Crystal, Symmetry, Theory, Result
Hf6CrGa2, No. 189, r2SCAN, number of electrons in occupied 5d states per Hf atom 3.0; occupied Hf 5d band center relative to the Fermi level -1.60 eV; number of electrons in occupied 3d states per Cr atom 5.1; occupied Cr 3d band center relative to the Fermi level -1.97 eV; number of electrons in occupied 4s states per Ga atom 1.1; occupied Ga 4s band center relative to the Fermi level -6.58 eV
Ca2ScAu4Ga3, P-4m2, r2SCAN, number of electrons in occupied 4p states per Ga atom 2.8; occupied Ga 4p band center relative to the Fermi level -2.93 eV
Sc3CuGa3, No. 12, r2SCAN, number of electrons in occupied 3d states per Sc atom 1.7; occupied Sc 3d band center relative to the Fermi level -1.59 eV; number of electrons in occupied 3d states per Cu atom 9.7; occupied Cu 3d band center relative to the Fermi level -3.47 eV; number of electrons in occupied 4s states per Ga atom 1.2; occupied Ga 4s band center relative to the Fermi level -6.55 eV
C10H11N3O, No. 9, r2SCAN+rVV10, number of electrons in occupied 2p states per N atom 3.5; DOS-weighted average of E − E_VBM over occupied N 2p states -4.82 eV
LaAuGa2Al, No. 44, r2SCAN, number of electrons in occupied 5d states per La atom 2.2; occupied La 5d band center relative to the Fermi level -2.42 eV; number of electrons in occupied 4f states per La atom 0.2; occupied La 4f band center relative to the Fermi level -1.68 eV; number of electrons in occupied 5d states per Au atom 9.5; occupied Au 5d band center relative to the Fermi level -5.64 eV
Mg2Zn2Al3, No. 12, r2SCAN, number of electrons in occupied 3d states per Zn atom 10; occupied Zn 3d band center relative to the Fermi level -7.91 eV; number of electrons in occupied 3p states per Al atom 2.7; occupied Al 3p band center relative to the Fermi level -3.71 eV
CaBiCrO5, P21/c, r2SCAN+U, number of electrons in occupied 2p states per O atom 4.9; DOS-weighted average of E − E_VBM over occupied O 2p states -3.88 eV
TiWNi14, P4/mmm, r2SCAN, number of electrons in occupied 3d states per Ti atom 3.0; occupied Ti 3d band center relative to the Fermi level -2.91 eV; number of electrons in occupied 5d states per W atom 5.1; occupied W 5d band center relative to the Fermi level -3.86 eV; number of electrons in occupied 3d states per Ni atom 8.8; occupied Ni 3d band center relative to the Fermi level -2.22 eV
SrAmO4, No. 57, r2SCAN, number of electrons in occupied 6d states per Am atom 1.5; DOS-weighted average of E − E_VBM over occupied Am 6d states -4.05 eV; number of electrons in occupied 5f states per Am atom 5.8; DOS-weighted average of E − E_VBM over occupied Am 5f states -2.32 eV; number of electrons in occupied 2p states per O atom 4.6; DOS-weighted average of E − E_VBM over occupied O 2p states -3.09 eV
LaRh2Al10, No. 63, r2SCAN, number of electrons in occupied 3p states per Al atom 2.1; occupied Al 3p band center relative to the Fermi level -4.33 eV
Y2IrSn2, C2/m, r2SCAN, number of electrons in occupied 4d states per Y atom 2.0; occupied Y 4d band center relative to the Fermi level -2.23 eV; number of electrons in occupied 5d states per Ir atom 8.1; occupied Ir 5d band center relative to the Fermi level -2.57 eV; number of electrons in occupied 5s states per Sn atom 1.3; occupied Sn 5s band center relative to the Fermi level -7.89 eV
La3Ru2Sn3, No. 12, r2SCAN, number of electrons in occupied 5d states per La atom 2.1; occupied La 5d band center relative to the Fermi level -2.33 eV; number of electrons in occupied 4f states per La atom 0.2; occupied La 4f band center relative to the Fermi level -1.43 eV; number of electrons in occupied 4d states per Ru atom 7.4; occupied Ru 4d band center relative to the Fermi level -2.11 eV
La3MgAlTe7, No. 173, r2SCAN+rVV10, number of electrons in occupied 5d states per La atom 1.9; number of electrons in occupied 4f states per La atom 0.2; DOS-weighted average of E − E_VBM over occupied La 4f states -1.35 eV; number of electrons in occupied 3p states per Al atom 1.8; number of electrons in occupied 5s states per Te atom 1.7; DOS-weighted average of E − E_VBM over occupied Te 5s states -10.54 eV
Zr2PTe, P63/mmc, r2SCAN, number of electrons in occupied 5p states per Te atom 4.4; occupied Te 5p band center relative to the Fermi level -4.28 eV
CuIr2Te4, No. 227, r2SCAN, number of electrons in occupied 5p states per Te atom 4.2; occupied Te 5p band center relative to the Fermi level -3.78 eV
SrCdSn2Cl8, No. 2, r2SCAN+rVV10, number of electrons in occupied 4d states per Cd atom 10; DOS-weighted average of E − E_VBM over occupied Cd 4d states -7.64 eV; number of electrons in occupied 5s states per Sn atom 1.9; DOS-weighted average of E − E_VBM over occupied Sn 5s states -4.31 eV; number of electrons in occupied 5p states per Sn atom 1.3; number of electrons in occupied 3p states per Cl atom 5.6
FrMg4Sb3, No. 123, r2SCAN+rVV10, number of electrons in occupied 5s states per Sb atom 1.8; DOS-weighted average of E − E_VBM over occupied Sb 5s states -8.65 eV; number of electrons in occupied 5p states per Sb atom 4.8; DOS-weighted average of E − E_VBM over occupied Sb 5p states -1.69 eV
Na2SO4·8H2O, P-1, r2SCAN+rVV10, number of electrons in occupied 1s states per H atom 0.4; DOS-weighted average of E − E_VBM over occupied H 1s states -6.12 eV; number of electrons in occupied 3p states per S atom 1.2; DOS-weighted average of E − E_VBM over occupied S 3p states -5.56 eV; number of electrons in occupied 2p states per O atom 5.0; DOS-weighted average of E − E_VBM over occupied O 2p states -2.75 eV
Ca3Zn2Ga4, No. 12, r2SCAN, number of electrons in occupied 3d states per Zn atom 10; occupied Zn 3d band center relative to the Fermi level -7.35 eV; number of electrons in occupied 4s states per Ga atom 1.4; occupied Ga 4s band center relative to the Fermi level -6.32 eV; number of electrons in occupied 4p states per Ga atom 3.0; occupied Ga 4p band center relative to the Fermi level -2.13 eV
Cs4Ca3Cl10, I4/mmm, r2SCAN+rVV10, number of electrons in occupied 5p states per Cs atom 6.0; DOS-weighted average of E − E_VBM over occupied Cs 5p states -5.86 eV; number of electrons in occupied 3p states per Cl atom 5.8; DOS-weighted average of E − E_VBM over occupied Cl 3p states -0.90 eV
NiRuZnAl, F-43m, r2SCAN, number of electrons in occupied 3p states per Al atom 2.5; occupied Al 3p band center relative to the Fermi level -3.88 eV
Nb6Mo5Cr, No. 71, r2SCAN, number of electrons in occupied 4d states per Nb atom 4.2; occupied Nb 4d band center relative to the Fermi level -2.18 eV; number of electrons in occupied 4d states per Mo atom 5.3; occupied Mo 4d band center relative to the Fermi level -2.06 eV; number of electrons in occupied 3d states per Cr atom 4.9; occupied Cr 3d band center relative to the Fermi level -2.02 eV
Sc6AgTe2, No. 62, r2SCAN, number of electrons in occupied 5p states per Te atom 4.6; occupied Te 5p band center relative to the Fermi level -4.35 eV
Cu5SnP, P4/mmm, r2SCAN, number of electrons in occupied 3d states per Cu atom 9.7; occupied Cu 3d band center relative to the Fermi level -3.48 eV; number of electrons in occupied 5s states per Sn atom 1.5; occupied Sn 5s band center relative to the Fermi level -8.32 eV; number of electrons in occupied 5p states per Sn atom 3.5; occupied Sn 5p band center relative to the Fermi level -3.95 eV
Sr2BiGaTe5, Cmc21, r2SCAN+rVV10, number of electrons in occupied 5s states per Te atom 1.8; DOS-weighted average of E − E_VBM over occupied Te 5s states -10.39 eV; number of electrons in occupied 5p states per Te atom 4.7; DOS-weighted average of E − E_VBM over occupied Te 5p states -1.83 eV
ZnCo(HPO3)2·5H2O, No. 2, r2SCAN+U, number of electrons in occupied 3p states per P atom 1.5; DOS-weighted average of E − E_VBM over occupied P 3p states -6.16 eV; number of electrons in occupied 2p states per O atom 5.1; DOS-weighted average of E − E_VBM over occupied O 2p states -4.11 eV
C22H20N2O18U2, No. 2, r2SCAN+rVV10, number of electrons in occupied 5f states per U atom 2.6; DOS-weighted average of E − E_VBM over occupied U 5f states -1.82 eV; number of electrons in occupied 2p states per C atom 2.5; DOS-weighted average of E − E_VBM over occupied C 2p states -5.24 eV; number of electrons in occupied 2p states per O atom 4.6; DOS-weighted average of E − E_VBM over occupied O 2p states -3.11 eV
potassium pentadecaphosphide, No. 2, r2SCAN+rVV10, number of electrons in occupied 3p states per K atom 6.0; DOS-weighted average of E − E_VBM over occupied K 3p states -13.68 eV; number of electrons in occupied 3p states per P atom 3.4; DOS-weighted average of E − E_VBM over occupied P 3p states -3.83 eV
La2PdTe, Cmcm, r2SCAN+rVV10, number of electrons in occupied 5d states per La atom 2.1; occupied La 5d band center relative to the Fermi level -2.34 eV; number of electrons in occupied 4f states per La atom 0.2; occupied La 4f band center relative to the Fermi level -2.24 eV; number of electrons in occupied 4d states per Pd atom 9.2; occupied Pd 4d band center relative to the Fermi level -3.17 eV
DyCdInCl6, No. 163, r2SCAN+rVV10, number of electrons in occupied 5d states per Dy atom 1.6; number of electrons in occupied 4d states per Cd atom 10; DOS-weighted average of E − E_VBM over occupied Cd 4d states -7.83 eV; number of electrons in occupied 5s states per In atom 2.0; DOS-weighted average of E − E_VBM over occupied In 5s states -1.71 eV; number of electrons in occupied 5p states per In atom 0.7
Ba8Pd2Pt, C2/m, r2SCAN, number of electrons in occupied 5p states per Ba atom 6.0; occupied Ba 5p band center relative to the Fermi level -14.43 eV; number of electrons in occupied 4d states per Pd atom 9.7; occupied Pd 4d band center relative to the Fermi level -2.75 eV; number of electrons in occupied 5d states per Pt atom 9.5; occupied Pt 5d band center relative to the Fermi level -3.09 eV
Np(IO3)4, No. 86, r2SCAN+rVV10, number of electrons in occupied 2p states per O atom 4.8; DOS-weighted average of E − E_VBM over occupied O 2p states -3.26 eV